| Crystal | Space group | Functional | Formation energy per atom [eV atom⁻¹] |
|---|---|---|---|
| Hg7S2Se3Te2 | No. 160 | PET-MAD-S 1.6+D3(BJ) (machine-learned potential) | -0.21 |
| La2RuCuZn4 | No. 38 | vdW-DF2 | -0.38 |